First-principles data

At the LAK on r2SCAN geometries level, a Ga atom (bonded to 4 O at 1.80 to 1.87 Å) in low-density non-crystalline InGaZnO4 (mass density 5.53 g/cm³) (pristine, quenched model 4) (remark: such values missed their lab check; a learned potential made the glass; the sign means little, as η is near 1) shows a NQCC C_Q for Ga-71 of -17.6 MHz.
According to PBEsol on r2SCAN geometries, vacancy-mediated migration of ruthenium in N3Nb4 in I4/mmm (substitutional on the Nb site, paired with a Nb vacancy, chemical potentials limited by the elemental phases or spontaneous vacancy formation, competing compounds neglected) (remark: the same calculation in r2SCAN missed its lab check; diffusion in real samples may be far faster) has a Q with thermal equilibrium vacancies (Nb-rich limit) of 5.30 eV and a Q with thermal equilibrium vacancies (N-rich limit) of 3.26 eV.
According to RPBE//rev-vdW-DF2, splitting of chemisorbed SiIN(CH3)2 into adsorbed SiN(CH3)2 and an iodine adatom on Si-terminated Mo3Si(110) (remark: the top lies below the separated reactants or products) has an activation energy (Ea) relative to the adsorbed reactant state of 0.07 eV.
According to RPBE//rev-vdW-DF2, MoH2(ads) → MoH(ads) + H(ads) on hexagonal MoSi2(10-11) (Si termination) (remark: the surface itself rearranges; an adsorbed atom has sunk below the surface; the barrier may be far too high, as the path may not begin at the reactant's lowest pose) has an activation energy (Ea) relative to the adsorbed reactant state of 0.28 eV.
According to r2SCAN on r2SCAN+rVV10 geometries, a C atom (bonded to 3 H and C) of intact adsorbed BuNH2 on Ru(0001) fully covered with fcc-site H (adsorbed at a surface density of 0.99 × 10¹⁴ per cm²) (remark: the hole is probably overscreened in this small cell) has an atoms-in-molecules (AIM) charge on C with the core vacancy present and its charge counted of -1.11 e and a Bader electrons gained by the adsorbate upon core-hole creation (overestimates the charge transfer) of 0.24.
At the r2SCAN on r2SCAN+rVV10 geometries level, an O atom (in C4CoO4; bonded to C; O-C 1.15 Å; one of 6 alike) of reacted Co2(CO)8 (split into 2 × C4CoO4 (on Co and Si)) on bare CoSi2(111), ending in a Si-Co-Si trilayer (coverage 0.91 per nm²) (remark: other products may be lower) shows an initial-state Bader charge of O (no core hole) of -1.16 e, an atoms-in-molecules (AIM) charge on O with the core vacancy present and its charge counted of -0.72 e, a Bader electrons gained by the adsorbate upon core-hole creation (overestimates the charge transfer) of 0.80 and a range of initial-state O 1s core-level shifts among like atoms (max − min) of 0.48 eV.
At the transition-state theory on ωB97M-V//r2SCAN+rVV10 level, HfCl4 adsorbed on a-Si2N2O with mixed termination (1.7 NH2 + 3.4 OH + 3.4 NH per nm²) (in-plane cell area 1.18 nm²) (remark: not checked against measurements; includes a surface proton's move; one patch of a glass that a learned potential made; the slab has a lower form) shows an activation energy for molecular desorption from the Arrhenius equation at 250 °C of 1.80 eV, a log10 of the molecular desorption rate constant in s⁻¹ at 150 °C of -3.6, a log10 of the molecular desorption rate constant in s⁻¹ at 250 °C of 0.5, a log10 of the molecular desorption rate constant in s⁻¹ at 350 °C of 3.3 and a log10 of the molecular desorption rate constant in s⁻¹ at 450 °C of 5.3.
At the DD-PBE0 on HSE06 geometries level, F on O's site next to interstitial H in monoclinic ZrO2 in P21/c (charge +1, spin 1/2, on the O site with 3 Zr at a mean 2.09 Å, about C1 symmetry, nucleus: Zr with 7 O at 2.07 to 2.31 Å, 3.31 Å from the atom with the most spin) (remark: not checked against measurements; this charge is never the stable one) shows a ⁹¹Zr nuclear quadrupole coupling constant (NQCC) of -21.6 MHz.